Formula, Symmetry, Functional, K0 [GPa], experiment
ordered Hf3Te1.5S0.5, P4mm, PBEsol, 66, -
La2AgSn3, P3m1, r2SCAN, 59, -
Mg4MnO5, R-3m, r2SCAN+U, 165, -
HfOBr2, Immm, r2SCAN, 32, -
Mg2Ir3Ge5, I-43m, r2SCAN, 149, -
YAlTe2Cl2, P2/c, r2SCAN, 11, -
La3CuAs2Te2, Fdd2, r2SCAN, 57, -
NaLaCd2Te2S2, R-3m, r2SCAN+rVV10, 40, -
Cu2MgO4, I41/a, r2SCAN+U, 145, -
copper metaborate CuB2O4, -, r2SCAN, 190, -
GeOsS, Pmn21, r2SCAN+rVV10, 182, -
PbHfV2O8, P-1, r2SCAN, 100, -
Ca4MgNi, F-43m, r2SCAN, 28, -
NiPdO2, I4122, r2SCAN+U, 166, -
Cu2BeGeS4, I-42m, r2SCAN, 89, -
Gd2MoO6, C2/c, r2SCAN, 119, -
Na6AlAs3, P63/m, r2SCAN, 26, -
CuAu2O4, I41/a, r2SCAN+U, 53, -
GaAl6Sb7, P63, r2SCAN, 55, -
BaSrCuO3, Imm2, r2SCAN+U, 98, -
wurtzite HgTe, -, r2SCAN+rVV10, 43, "HgTe (zincblende, F-43m): bulk modulus = 42.3 GPa"
Mg5Sn3(CN2)2N6, R-3m, r2SCAN, 155, -
BaSr2Ca2Ge2N6, C2/m, r2SCAN, 87, -
Ag6Zn2Si, Imm2, r2SCAN, 102, -